DFT results

- YCoIrGe2 (space group I-4m2): r2SCAN Co-site μ_spin magnitude (incl. SOC) 0.77 Bohr magnetons
- Th3Co3Sb4 (space group I-43d): r2SCAN Co-site μ_spin magnitude (incl. SOC) 1.06 Bohr magnetons, net spin magnetic moment including spin–orbit interaction 2.96 μB per formula unit
- MnRh6Ir (space group P4/mmm): r2SCAN Mn-site μ_spin magnitude (incl. SOC) 3.80 Bohr magnetons
- La2NpPuN6 (space group P2_1/c): r2SCAN Np-site μ_spin magnitude (incl. SOC) 1.00 Bohr magnetons, Pu-site μ_spin magnitude (incl. SOC) 1.74 Bohr magnetons
- SrYPuO6 (space group P-31c): r2SCAN Pu-site μ_spin magnitude (incl. SOC) 1.06 Bohr magnetons, net spin magnetic moment including spin–orbit interaction 0.96 μB per formula unit
- Ba6PtIn2 (space group P2_1/c): r2SCAN In-site μ_spin magnitude (incl. SOC) 0.32 Bohr magnetons, net spin magnetic moment including spin–orbit interaction 2.04 μB per formula unit
- NpPuO5 (space group C2/c): r2SCAN+U Np-site μ_spin magnitude (incl. SOC) 1.48 Bohr magnetons, Pu-site μ_spin magnitude (incl. SOC) 2.56 Bohr magnetons, net spin magnetic moment including spin–orbit interaction 4.72 μB per formula unit
- RbPtUSe3 (space group Cmcm): r2SCAN+rVV10 U-site μ_spin magnitude (incl. SOC) 1.62 Bohr magnetons
- MnSnO4 (space group I4_1md): r2SCAN+U Mn-site μ_spin magnitude (incl. SOC) 2.61 Bohr magnetons
- Li4Y3NpTe8 (space group R-3m): r2SCAN+rVV10 Np-site μ_spin magnitude (incl. SOC) 3.64 Bohr magnetons, net spin magnetic moment including spin–orbit interaction 3.88 μB per formula unit
- CuUCl6 (space group C2/m): r2SCAN+U+rVV10 U-site μ_spin magnitude (incl. SOC) 1.02 Bohr magnetons, net spin magnetic moment including spin–orbit interaction 0.93 μB per formula unit
- Fr2EuAgF6 (space group Fm-3m): r2SCAN Eu-site μ_spin magnitude (incl. SOC) 5.91 Bohr magnetons
- HfFeAl3 (space group Pnma): r2SCAN Fe-site μ_spin magnitude (incl. SOC) 1.73 Bohr magnetons
- CsPuBS4 (space group P-1): r2SCAN Pu-site μ_spin magnitude (incl. SOC) 3.83 Bohr magnetons
- Ti4VIr3 (space group Pmmm): r2SCAN V-site μ_spin magnitude (incl. SOC) 0.59 Bohr magnetons, net spin magnetic moment including spin–orbit interaction 0.44 μB per formula unit
- K4Pu3SbTe8 (space group R-3m): r2SCAN+rVV10 Pu-site μ_spin magnitude (incl. SOC) 4.80 Bohr magnetons, net spin magnetic moment including spin–orbit interaction 14.59 μB per formula unit